First-principles data

Formula & System & Functional & Remark & Result \\
\hline
dissociation of adsorbed SiH$_{3}$OC(CH$_{3}$)(CHC(CH$_{3}$)(O)) into acac* and SiH$_{3}$* on Ni(111) & acac: acetylacetonate & harmonic transition-state theory on rev-vdW-DF2 & this method missed its lab check on barriers; the path may rise further; it probably has a faster way to split; only an estimate, as no saddle converged & log10 k$_{b}$ (s⁻¹ per site, unit coverages) at 300 °C -3.7; log10 of the reactive sticking probability at 300 °C -0.4 \\
the reaction WOF3* → WF3* + O* on Si-terminated tetragonal WSi2(112) & - & harmonic transition-state theory on r²SCAN+rVV10//rev-vdW-DF2 & the same calculation in rev-vdW-DF2 missed its lab check on barriers; the surface itself rearranges; a much lower path may exist & log10 k$_{b}$ (s⁻¹ per site, unit coverages) at 300 °C 4.6 \\
the reaction AlF2I* → AlFI* + F* on Al/Ni-terminated NiAl(110) & - & harmonic transition-state theory on r²SCAN+rVV10//rev-vdW-DF2 & the same calculation in rev-vdW-DF2 missed its lab check on barriers & log10 k$_{b}$ (s⁻¹ per site, unit coverages) at 300 °C 12.7; log10 of the reactive sticking probability at 300 °C 0.0 \\
CH$_{2}$NCH_ads → CH$_{2}$NC_ads + H_ads on silicon-terminated NiSi$_{2}$(111) & - & harmonic transition-state theory on optB88-vdW//rev-vdW-DF2 & the same calculation in rev-vdW-DF2 missed its lab check on barriers & log10 k$_{b}$ (s⁻¹ per site, unit coverages) at 300 °C 6.2 \\
the reaction SiH3SiH2* → SiH3* + SiH2* on Si-terminated IrSi(011) (axes b < a < c) & - & harmonic transition-state theory on optB88-vdW//rev-vdW-DF2 & the same calculation in rev-vdW-DF2 missed its lab check on barriers; further bonds break past the saddle & log10 k$_{b}$ (s⁻¹ per site, unit coverages) at 300 °C 0.5 \\
*SiCl$_{2}$F$_{2}$ → *SiClF$_{2}$ + *Cl on the Co/Si-terminated CoSi(100) facet & - & harmonic transition-state theory on r²SCAN+rVV10//rev-vdW-DF2 & the same calculation in rev-vdW-DF2 missed its lab check on barriers; DFT didn't follow the whole path; the slab's lower magnetic state isn't used & log10 k$_{b}$ (s⁻¹ per site, unit coverages) at 300 °C -0.1; log10 of the reactive sticking probability at 300 °C -1.8 \\
the reaction SiH2Br* → SiHBr* + H* on Si-terminated TaSi2(10-12) & - & harmonic transition-state theory on r²SCAN+rVV10//rev-vdW-DF2 & the same calculation in rev-vdW-DF2 missed its lab check on barriers; the surface itself rearranges; further bonds break past the saddle & log10 k$_{b}$ (s⁻¹ per site, unit coverages) at 300 °C 9.6 \\
SiH$_{3}$F(ads) → SiH$_{2}$F(ads) + H(ads) on the Rh(111) surface & - & harmonic transition-state theory on RPBE//rev-vdW-DF2 & it probably has a faster way to split; no saddle was found on the path; a reactant or product has no intact minimum; further bonds break past the saddle & log10 k$_{b}$ (s⁻¹ per site, unit coverages) at 300 °C 5.8 \\